{"compound": "amorphous oxide with a metal composition of In:Ga:Zn = 10:1:1", "system": "6 Zn atoms, pristine structure from quench run 5", "method": "r2SCAN meta-GGA", "remark": "not checked against measurements; a learned potential made the glass", "initial-state Zn 1s core-electron binding energy (CEBE) relative to the mean of all Zn atoms, averaged across the 3 with bonds to 4 O [eV]": 0.16, "initial-state Zn 1s core-electron binding energy (CEBE) relative to the mean of all Zn atoms, averaged across the 3 with bonds to 5 O [eV]": -0.16}
{"compound": "amorphous oxide with a metal composition of In:Ga:Zn = 3:1:1", "system": "14 Zn atoms, pristine structure from quench run 5", "method": "r2SCAN meta-GGA", "remark": "not checked against measurements; a learned potential made the glass", "initial-state Zn 1s core-electron binding energy (CEBE) relative to the mean of all Zn atoms, averaged across the 12 with bonds to 4 O [eV]": -0.07}